| crystal | symmetry | case | method | Si-induced change in net cell magnetic moment (one atom added) [μ_B] |
|---|---|---|---|---|
| Sc₃SbTe₃ | I4₁32 | Si interstitial (Siᵢ) | r2SCAN+rVV10 | 0.00 |